At the r²SCAN level, monoclinic Mn7Os3 in P2_1, #4 shows a calculated density of 10.94 g/cc, an E_compound − E_competing phases of 7 meV/atom, an atomization energy per atom of 4.80 eV per atom and a DOS at the Fermi level of 0.52 per eV per atom.
At the r²SCAN level, tetragonal Ce2Pt3ZnSi4 in P-4m2, #115 shows an average volume per atom of 17.9 Å3/atom.
According to r²SCAN+rVV10, a (041)-oriented surface of orthorhombic Hf3Bi2Sb in Cmcm, #63 has a γ_surf of 1.14 J/m^2.
At the r²SCAN level, a neutral O vacancy in CdSn3Nb2O9 in Cm shows a change in total cell magnetization due to one vacancy of 0.00 μB.
According to r²SCAN, tetragonal Sc4TiN5 in I4/mmm, #139 has a particle elongation (Gibbs–Wulff construction) of 1.01, a particle flatness (Wulff model) of 1, a Wulff-shape surface energy Σγ_hkl A_hkl/ΣA_hkl of 1.33 J/m^2, a 5 nm particle formation energy of -1.987 eV per atom and a Wadell sphericity of the Wulff polyhedron of 0.81.
According to r²SCAN, cubic SrRh2O4 in Fd-3m, #227 has a calculated density of 6.43 g/cc and an atomization energy per atom of 4.97 eV per atom.
At the r²SCAN+U level, LiFeGe2O6 in C2/c shows a calculated density of 4.63 g/cc and an E_compound − E_competing phases of 13 meV/atom.
At the r²SCAN+rVV10 level, a (001)-oriented surface of monoclinic (N3S4)(NO3) in P2_1/c, #14 shows a γ_surf of 0.21 J/m^2.
According to r²SCAN+rVV10, a (10-1)-oriented surface of monoclinic BiGe3Te6 in P2_1/m, #11 (alternate slab termination) (remark: perhaps lowered by a distortion) has a γ_surf of 0.31 J/m^2.
According to r²SCAN+U, monoclinic Tl2Ni3F8 in C2/m, #12 has a bulk modulus of 37 GPa.
According to r²SCAN, a (310)-oriented surface of L21 CeCu2In has a γ_surf of 1.18 J/m^2.
According to r²SCAN, a neutral Se vacancy in Bi3AuSe2 in P-3m1 (Se-rich) has a ΔEf of 1.15 eV.
At the r²SCAN level, Hf3ZrO8 in P-1 shows a total (electronic + ionic) dielectric constant of 18.1.
At the r²SCAN level, hexagonal CsMo3S3 in P6_3/m, #176 shows a formation energy of -0.98 eV per atom.
At the r²SCAN level, orthorhombic CaYNi in Cmcm, #63 shows a rigidity modulus of 19 GPa and a tensile modulus of 48 GPa.
According to r²SCAN, monoclinic LiTi18Ga6C6 in Cm, #8 (spin polarisation off) has an average volume per atom of 14.0 Å3/atom.